Q: What does HSE06 on r2SCAN geometries give for an O atom (bonded to 2 In and 1 Zn; 3.66 Å from the defect) at an O vacancy holding one H (charge -1; as H on metal; the missing O was bonded to 2 In and 1 Zn; nearest metals In at 1.8 Å, In at 1.8 Å, Zn at 2.0 Å, Ga at 3.0 Å and Ga at 3.4 Å) in melt-quenched amorphous InGaZnO4 (quench rate 3 K/ps) (remark: such values missed their lab check; a learned potential made the glass; metals trap two of the electrons, and in HSE06 such forms are almost never as stable as charge +1)?
A: The ¹⁷O quadrupolar coupling constant C_Q is 4.79 MHz.